First-principles data

Compound & Symmetry & Theory & Remark & Highest-frequency Γ mode without LO–TO splitting [cm⁻¹] \\
\hline
RhCuAl4 & C2/m & MACE-MPA-0 (machine-learned potential) & without LO-TO splitting & 370 \\
tetragonal Sc$_{4}$TaCd$_{5}$ & P4/mmm, No. 123 & hybrid DFT (HSE06) & without LO-TO splitting & 201 \\
rhombohedral Sn$_{3}$GeSi$_{10}$ & R3m, No. 160 & PET-MAD-S 1.6 (machine-learned potential) & without LO-TO splitting & 493 \\
rhombohedral Al$_{5}$P$_{2}$BiSb$_{2}$ & R3m, No. 160 & SevenNet-0 (machine-learned potential) & without LO-TO splitting & 418 \\
tetragonal PbHgSe$_{2}$ & P4/mmm, No. 123 & PET-OMat-S (machine-learned potential) & without LO-TO splitting & 101 \\
Ta2MnAu9 & P4/mmm & DFT (r2SCAN) & doubtful; without LO-TO splitting & 148 \\
Sc4Ag2ZnAl & R-3m & PET-OMat-S (machine-learned potential) & without LO-TO splitting & 268 \\
tetragonal AgY$_{3}$As$_{2}$Te$_{2}$ & P$\bar{4}$m2, No. 115 & PET-MAD-S 1.6 (machine-learned potential) & without LO-TO splitting & 243 \\